Simulation summary

When Co2IrTi3 in P-3m1, #164 is calculated with PBEsol, the elastic constant C13 is 141.7 GPa, the elastic constant C33 is 306.0 GPa, the elastic constant C44 is 62.64 GPa, the largest spin moment on one atom is 1.192 μB, the Poisson's ratio (Hill average) is 0.344 and the longitudinal speed of sound in a polycrystal is 5.586 km/s.
When a neutral Zr vacancy (site 3 of 4) in HfZr4NbN6 in P3m1 (36-atom cell, from the pure elements) is calculated with rMS-RPBEl (remark: doubtful: it includes the strain energy of another functional's geometry), the defect formation energy is 2.1 eV.
When a germanium-for-aluminum substitution (Ge_Al) in AlB2 in P6/mmm, #191 (sublattice concentration 1/8) is calculated with r²SCAN, the lattice constant a is 3.006 Å, the lattice constant c is 3.336 Å, the mean distance from the doped site to its 12 nearest neighbours is 2.457 Å and the change in volume per atom is 2.979 %.
We ran HSE06 on NiHf3Ge2 in Pnma, #62 (remark: doubtful: it includes the strain energy of another functional's geometry) and found that its energy of formation is -0.7 eV per atom.
When RuCr3Mn4 in Pmmm, #47 is calculated with SevenNet-l3i5 (machine-learned potential) (remark: doubtful: the cell is unstable against strain in DFT), the shear modulus (Hill average) is 64.47 GPa, the Young's modulus (Hill average) is 171.4 GPa, the Poisson's ratio (Hill average) is 0.329, the longitudinal speed of sound in a polycrystal is 5.541 km/s, the transverse speed of sound in a polycrystal is 2.795 km/s and the elastic Debye temperature is 407.6 K.
We ran PET-MAD-S 1.6 (machine-learned potential) on Sc2RuPd in P4/mmm (remark: without LO-TO splitting) and found that its top optical phonon is 313 cm⁻¹.
We ran PET-OMAD-S (machine-learned potential) on Cd2Cu2Cs2SeS3 in Cm, #8 and found that its volume is 27 Å³ per atom.
We ran DSH on a neutral titanium antisite on the lead site (Ti_Pb) (site 1 of 3) in TiHf2Pb3O9 in P3m1, #156 (supercell of 30 atoms) and found that its calculated widest gap near the Fermi level is 2.095 eV, its calculated gap between filled and empty levels is 0.000 eV, its net spin moment of the cell is 2 μB and its largest spin moment on one atom is 1.530 μB.
When a cadmium-for-magnesium substitution (Cd_Mg) in GaAgPtMg in F-43m, #216 (sublattice concentration 1/8) is calculated with PBEsol (remark: doubtful), the density of states within about 0.4 eV of the Fermi level is 0.322 states/eV per atom.
When a zinc-for-aluminum substitution (Zn_Al) in AlNi2Ti in P63/mmc, #194 (sublattice concentration 1/8) is calculated with r²SCAN+SOC, the substitution energy is 1.1 eV.
We ran MACE-MPA-0 (machine-learned potential) on a neutral vacancy on the oxygen sublattice (V_O) (site 2 of 3) in TaKO3 in C2/m, #12 (relative to the pure elements, supercell of 30 atoms) and found that its defect formation energy is 6.6 eV.
When the (100) surface plane of AuY5Se4 in I4/m, #87 (9.0 Å thick film) is calculated with r²SCAN, the mean distance to the nearest neighbour is 2.797 Å, the distance between the film's outermost nuclei is 8.473 Å and the shortest distance between two atoms is 2.737 Å.